r2SCAN run on In-Zn-O in the amorphous phase (In:Zn at. ratio 5:1), In atom (bonded to 5 O; 3.27 Å from the defect) at interstitial H (charge -1; as H on metal; nearest metals In at 1.9 Å, In at 1.9 Å, In at 3.1 Å, In at 3.3 Å and Zn at 3.4 Å) (remark: not checked against measurements; a learned potential made the glass; usually not the lowest form at this charge; without the cell's charged background, about 0.2 eV higher per unit of positive charge; with the core hole its sign may differ) finished: initial-state chemical shift of the In 1s binding energy from its mean in the defect-free film = 0.11 eV, initial-state ΔBE(In 1s) vs. the same atom without the defect = -0.01 eV
r2SCAN run on amorphous indium gallium zinc oxide with an atomic ratio of In:Ga:Zn = 5:1:3, In atom (bonded to 6 O; 3.44 Å from the defect) at an O vacancy holding one H (charge -1; as H on metal; the missing O was bonded to 3 In and 1 Zn; nearest metals In at 1.6 Å, In at 2.0 Å, Zn at 2.1 Å, In at 2.7 Å and In at 3.4 Å) (remark: not checked against measurements; a learned potential made the glass; it may ionize in a larger cell; metals trap two of the electrons, and in HSE06 such forms are almost never as stable as charge +1; without the cell's charged background, about 0.2 eV higher per unit of positive charge; with the core hole its sign may differ) finished: initial-state chemical shift of the In 1s binding energy from its mean in the defect-free film = 0.01 eV, initial-state ΔBE(In 1s) vs. the same atom without the defect = -0.07 eV
r2SCAN run on In-Ga-O in the amorphous phase (In:Ga at. ratio 1:1), In atom (with a share of the trapped electrons; neighbours O at 2.09, 2.11 and 2.14 Å; nearest metal In at 2.76 Å; 1.99 Å from the defect) at an O vacancy with one H 3.4 Å away (charge -1; as H on metal; the missing O was bonded to 3 In and 1 Ga; the metals nearest to the vacant site are In at 1.5 Å, In at 2.0 Å, Ga at 2.2 Å, In at 3.3 Å and Ga at 3.6 Å) (remark: not checked against measurements; a learned potential made the glass; metals trap two of the electrons, and in HSE06 such forms are almost never as stable as charge +1; without the cell's charged background, about 0.2 eV higher per unit of positive charge; with the core hole its sign may differ) finished: initial-state chemical shift of the In 1s binding energy from its mean in the defect-free film = 0.22 eV, initial-state ΔBE(In 1s) vs. the same atom without the defect = 0.24 eV
r2SCAN run on In-Ga-O in the amorphous phase (In:Ga at. ratio 3:1), In atom (bonded to 6 O; 4.00 Å from the defect) at an O vacancy with one H 3.7 Å away (charge -1; as H on metal; the missing O was bonded to 2 In and 1 Ga; the metals nearest to the vacant site are In at 2.0 Å, In at 2.0 Å, In at 3.4 Å, In at 3.4 Å and In at 3.5 Å) (remark: not checked against measurements; a learned potential made the glass; metals trap two of the electrons, and in HSE06 such forms are almost never as stable as charge +1; without the cell's charged background, about 0.2 eV higher per unit of positive charge; with the core hole its sign may differ) finished: initial-state chemical shift of the In 1s binding energy from its mean in the defect-free film = 0.06 eV, initial-state ΔBE(In 1s) vs. the same atom without the defect = 0.01 eV